{"formula": "D8m Si3W5", "xc": "DFT (r2SCAN)", "increase in Raman shift of the highest-energy Raman-allowed mode under a linear compression of 1% [cm^-1]": 26.3}
{"formula": "ErSi (erbium silicide)", "sg": "#62", "xc": "DFT (r2SCAN)", "increase in Raman shift of the highest-energy Raman-allowed mode under a linear compression of 1% [cm^-1]": 19.5}